DFT results

Q: What does r2SCAN+rVV10 give for K3Ce2ScS6 (space group C2/m, #12)?
A: The calculated band gap is 0.57 eV.

Q: What does r2SCAN+rVV10 give for Rb(O2)F2 (space group P-1)?
A: The calculated band gap is 1.58 eV.

Q: What does HSE06 hybrid DFT give for CsLaTiS4 (space group P21/m, #11)?
A: The calculated band gap is 3.21 eV.

Q: What does r2SCAN meta-GGA give for Y2AgBiO6 (space group R3, #146)?
A: The calculated band gap is 1.05 eV.